Calculated properties

formula & symmetry & case & theory & remark & result & measured \\
\hline
Zr$_{2}$FeSe$_{2}$S$_{2}$ & Cm & +0.5% biaxial strain in the (001) plane & SevenNet-l3i5+D3(BJ) (machine-learned potential) & - & volume per atom 20 Å³/atom & - \\
NbTiN2 & P4/mmm & +2% biaxial strain in the (100) plane, other dimensions held & WC & - & density of states within about 0.2 eV of the Fermi energy 0.466 states/eV per atom; ⟨v$_{F}$⟩ 7.733 10⁵ m/s & - \\
KYTi$_{2}$O$_{6}$ & P4/mmm & - & TPSS & doubtful: it includes the strain energy of another functional's geometry & formation energy per atom -3.1 eV/atom & - \\
Cd$_{2}$PCl & R$\bar{3}$m & - & AM05 & - & formation energy per atom -0.3 eV/atom & - \\
WMoB$_{4}$ & P$\bar{3}$m1 & P-3m1 order with 0% unlike pairs & MACE-MPA-0 (machine-learned potential) & - & single-crystal elastic constant C44 165.1 GPa; frequency of the highest optical mode at Γ in the computed cell 858.6 cm-1; energy relative to the P$\bar{3}$m1 ordering with 14% unlike pairs 4.023 meV/atom & - \\
Na$_{2}$CrI$_{6}$O$_{18}$ & P$\bar{1}$ & - & PBE+U & - & calculated band gap on the k-point mesh, which may exceed the true gap (0 if below 0.1 eV) 1.02 eV & - \\
Zr$_{4}$InAlN$_{2}$ & P$\bar{6}$m2 & +2% biaxial strain in the (0001) plane, other dimensions held & GGA-PBEsol & - & density of states within about 0.2 eV of the Fermi energy 0.391 states/eV per atom; total energy per atom referenced to zero strain 13.16 meV/atom; direction-averaged in-plane stress σ$_{ip}$ (positive for tension) 6.388 GPa & - \\
scandium tantalate & P$\bar{4}$m2 & - & HSE06 hybrid DFT & - & calculated energy band gap 4.2 eV & - \\
As & Pm-3m & - & GGA-PBEsol & - & crystal density 6.366 g/cm^3; mean distance to the closest neighbouring atom 2.694 Å; lattice parameter a 2.694 Å; average distance from the As site to its 6 nearest neighbors 2.694 Å & As (grey metallic (rhombohedral), R-3m): density 5.72 g/cm³ \\
PbGe$_{3}$S$_{4}$ & Cm & - & r2SCAN meta-GGA & doubtful: it includes the strain energy of another functional's geometry & formation energy per atom -0.3 eV/atom & - \\
TaNbP$_{2}$ & Cm & - & r2SCAN meta-GGA & doubtful: it includes the strain energy of another functional's geometry & energy relative to the Pmm2 ordering 0.060 meV/atom & - \\
SiIn & I$\bar{4}$m2 & at 1 GPa & GGA-PBE & - & density of states within about 0.2 eV of the Fermi energy 0.465 states/eV per atom; ⟨v$_{F}$⟩ 10.41 10⁵ m/s & - \\
PdPtTe2 & P-3m1 & - & GGA-PBEsol & - & bulk modulus B$_{0}$ 125 GPa & - \\
ScGaO3 & R32 & +2.4% biaxial strain in the (0001) plane, other dimensions held & B3LYP+D3(BJ) & - & calculated lowest direct bandgap 5.191 eV & - \\
TaReAl10 & P312 & - & PET-OMat-S (machine-learned potential) & - & bulk modulus B$_{0}$ 120 GPa & - \\
HfZrN$_{2}$ & P$\bar{6}$m2 & +2.25% biaxial strain in the (10-10) plane & GGA-PBE & - & density of states within about 0.2 eV of the Fermi energy 0.283 states/eV per atom & - \\
NbWCo$_{4}$ & F$\bar{4}$3m & -3% uniaxial strain along [001] & MACE-MPA-0 (machine-learned potential) & - & total energy per atom referenced to zero strain 7.892 meV/atom; longitudinal stress in uniaxial tension (+) or compression (−) -6.780 GPa & - \\
CSi$_{3}$ & P$\bar{4}$m2 & +4.5% shear strain between [100] and [001] & GGA-PBEsol & - & Fermi-level density of states 0.132 states/eV per atom & - \\
In$_{3}$Al$_{2}$GaP$_{3}$As$_{3}$ & Cm & -1% uniaxial strain along [001] & PET-OMat-S (machine-learned potential) & - & total energy per atom referenced to zero strain 0.733 meV/atom; longitudinal stress in uniaxial tension (+) or compression (−) -0.932 GPa & - \\
tetragonal silver gallium sulfide & - & at 4 GPa & HSE06 hybrid DFT & - & calculated lowest direct bandgap 2.353 eV & AgGaS2 (I-42d) at ambient pressure: band gap 2.76 eV (298 K) \\
SnGe$_{15}$ & P3m1 & - & PBE+D3 & doubtful: it includes the strain energy of another functional's geometry & formation energy per atom 0.0 eV/atom & - \\
YSc$_{2}$InN$_{4}$ & I$\bar{4}$m2 & - & r²SCAN+SOC & - & calculated lowest direct bandgap 1.136 eV & - \\
ZrTiN$_{2}$Br$_{2}$ & Pmm2 & - & DFT-LDA & - & formation energy per atom -2.1 eV/atom & - \\
SiGe2N4 & I-42d & -1% biaxial strain in the (001) plane & GGA-PBEsol & - & lattice parameter a 6.664 Å; lattice constant c 6.687 Å; crystal density 5.131 g/cm^3; mean distance to the closest neighbouring atom 1.770 Å; minimum first-shell distance around N 1.741 Å; maximum first-shell N–neighbour separation r$_{max}$ 1.844 Å & - \\